Computed values

## pristine tungsten (110) substrate, surface W atom (bonded to 10 W, and to C of the adsorbate; level with the adsorbate-free surface's top heavy atom) beside the adsorbed product of the step NMe2* → NMe* + CH3* (earlier: NMe2 is adsorbed alone), θ = 0.88 nm⁻²
r²SCAN+rVV10 results
remark: the product may have lower forms
shortest W-W bond distance: 2.69 Å
largest bond length d(W–W): 3.15 Å
surface–adsorbate W–C bond length: 2.26 Å